DFT results

crystal; space group; method; remark; E_mix (ref. CuPt4 and MnPt4, both I4/m) [meV atom⁻¹]
MnCuPt8; P4/m; PBEsol+SOC; "not the ground state; doubtful: it includes the strain energy of another functional's geometry"; -7.828